With r²SCAN, we obtain for rhombohedral Rh₃SbZn₃ (R3̄m) a field gradient Vzz (Sb) of 8.51 ×10²¹ V/m², a field gradient's asymmetry (Sb) of 0.00, a quadrupole coupling size (Sb) of 112 MHz and a highest NQR line (Sb) of 33.5 MHz.